According to r2SCAN+U, VMg4O5 [I4/m, no. 87] has a formation energy per atom of -2.85 eV per atom.

According to r2SCAN+rVV10, Re2PbO6 [R-3m, no. 166] has a formation energy per atom of -1.66 eV per atom.

At the r2SCAN level, Tc4V2Nb8O7 [P4/mmm, no. 123] shows a formation energy per atom of -1.50 eV per atom.

According to r2SCAN+U, MoSrO4 [P2_1/c, no. 14] has a formation energy per atom of -2.62 eV per atom. Measurements on MoSrO4 (I41/a) find a formation enthalpy of -370 kcal/mol (298 K).

According to r2SCANh, Ge7Si [P-43m] has a formation energy per atom of 0.00 eV per atom.

According to r2SCAN, NaCd2AlTe4 [I-42m] has a formation energy per atom of -0.69 eV per atom.

At the HSE06 level, GeSiB39As39 [Pmm2, no. 25] shows a formation energy per atom of -0.09 eV per atom.

At the r2SCAN level, LaCaLi5Te2 [P4/nmm, no. 129] (without spin polarization) shows a formation energy per atom of -0.77 eV per atom.